r²SCAN + spin-orbit coupling + Boltzmann transport with a constant relaxation time run on tetragonal Ag1 Sb1 Te2 (P4/mmm, #123), r2SCAN-relaxed structure (remark: the same calculation in r2SCAN missed its lab check on Hall coefficients for a constant mean free path; without dispersion, so weakly bound layers or chains may lie too far apart; the lattice has imaginary phonons at 295 K in one or more functionals; the mean Hall coefficient's sign depends on the scattering that is assumed; may not be converged) finished: ordinary weak-field Hall coefficient at 295 K (negative if electron-like) (field along a) = -1.31 ×10⁻¹⁰ m³/C, ordinary weak-field Hall coefficient at 295 K (negative if electron-like) (field along c) = -1.33 ×10⁻¹⁰ m³/C, ordinary weak-field Hall coefficient at 295 K (negative if electron-like) (averaged over directions) = -1.32 ×10⁻¹⁰ m³/C
r²SCAN + Boltzmann transport with a constant mean free path run on TlMo3Te3 (P63/m), r2SCAN structure (remark: this method missed its lab check; without dispersion, so weakly bound layers or chains may lie too far apart; its Fermi surface is small, so slight doping could change this greatly; a component's sign depends on the scattering that is assumed; so anisotropic that a polycrystal's value can lie far from the mean; numerically unsure, as it hardly conducts in one direction) finished: ordinary weak-field Hall coefficient at 295 K (negative if electron-like) (field along a) = -0.568 ×10⁻¹⁰ m³/C, ordinary weak-field Hall coefficient at 295 K (negative if electron-like) (field along c) = -1390 ×10⁻¹⁰ m³/C, ordinary weak-field Hall coefficient at 295 K (negative if electron-like) (averaged over directions) = -465 ×10⁻¹⁰ m³/C
r²SCAN + spin-orbit coupling + Boltzmann transport with a constant relaxation time run on monoclinic Cu8 Rb3 S6 (C2/m, #12), structure optimized with r2SCAN, axes chosen so that a > c > b (remark: the same calculation in r2SCAN missed its lab check on Hall coefficients for a constant mean free path; so anisotropic that a polycrystal's value can lie far from the mean) finished: ordinary weak-field Hall coefficient at 295 K (negative if electron-like) (averaged over directions) = -6.88 ×10⁻¹⁰ m³/C
HSE06 + Boltzmann transport with a constant mean free path run on orthorhombic Sn2 Ta1 (Fddd, #70), r2SCAN-optimized geometry with lattice parameters a < b < c (remark: the same calculation in r2SCAN missed its lab check) finished: ordinary weak-field Hall coefficient at 295 K (negative if electron-like) (field along a) = -4.32 ×10⁻¹⁰ m³/C, ordinary weak-field Hall coefficient at 295 K (negative if electron-like) (field along b) = 0.088 ×10⁻¹⁰ m³/C, ordinary weak-field Hall coefficient at 295 K (negative if electron-like) (field along c) = 2.40 ×10⁻¹⁰ m³/C, ordinary weak-field Hall coefficient at 295 K (negative if electron-like) (averaged over directions) = -0.610 ×10⁻¹⁰ m³/C
HSE06 + Boltzmann transport with a constant relaxation time run on orthorhombic Ba2 Ge4 Pd5 (Cmce, #64), r2SCAN-relaxed structure, c < a < b (remark: the same calculation in r2SCAN missed its lab check on Hall coefficients for a constant mean free path; so anisotropic that a polycrystal's value can lie far from the mean) finished: ordinary weak-field Hall coefficient at 295 K (negative if electron-like) (field along a) = -3.39 ×10⁻¹⁰ m³/C, ordinary weak-field Hall coefficient at 295 K (negative if electron-like) (field along b) = 8.42 ×10⁻¹⁰ m³/C, ordinary weak-field Hall coefficient at 295 K (negative if electron-like) (field along c) = 9.83 ×10⁻¹⁰ m³/C, ordinary weak-field Hall coefficient at 295 K (negative if electron-like) (averaged over directions) = 4.96 ×10⁻¹⁰ m³/C
LAK + Boltzmann transport with a constant relaxation time run on hexagonal B2 Ir6 Sn5 (P6̄2m, #189), r2SCAN-relaxed structure (remark: the same calculation in r2SCAN missed its lab check on Hall coefficients for a constant mean free path) finished: ordinary weak-field Hall coefficient at 295 K (negative if electron-like) (field along a) = 9.79 ×10⁻¹⁰ m³/C, ordinary weak-field Hall coefficient at 295 K (negative if electron-like) (field along c) = -1.04 ×10⁻¹⁰ m³/C, ordinary weak-field Hall coefficient at 295 K (negative if electron-like) (averaged over directions) = 6.18 ×10⁻¹⁰ m³/C
PBEsol + Boltzmann transport with a constant relaxation time run on Lu5In3 (P63/mcm), r2SCAN structure (remark: the same calculation in r2SCAN missed its lab check on Hall coefficients for a constant mean free path; a lower, magnetic state may exist; a component's sign depends on the scattering that is assumed) finished: ordinary weak-field Hall coefficient at 295 K (negative if electron-like) (field along a) = -3.16 ×10⁻¹⁰ m³/C, ordinary weak-field Hall coefficient at 295 K (negative if electron-like) (field along c) = 8.96 ×10⁻¹⁰ m³/C, ordinary weak-field Hall coefficient at 295 K (negative if electron-like) (averaged over directions) = 0.882 ×10⁻¹⁰ m³/C
r²SCAN + Boltzmann transport with a constant relaxation time run on CaNiIn4 (Cmcm), r2SCAN structure, axes a < c < b (remark: this method missed its lab check on Hall coefficients for a constant mean free path) finished: ordinary weak-field Hall coefficient at 295 K (negative if electron-like) (field along a) = 0.335 ×10⁻¹⁰ m³/C, ordinary weak-field Hall coefficient at 295 K (negative if electron-like) (field along b) = 0.715 ×10⁻¹⁰ m³/C, ordinary weak-field Hall coefficient at 295 K (negative if electron-like) (field along c) = 2.70 ×10⁻¹⁰ m³/C, ordinary weak-field Hall coefficient at 295 K (negative if electron-like) (averaged over directions) = 1.25 ×10⁻¹⁰ m³/C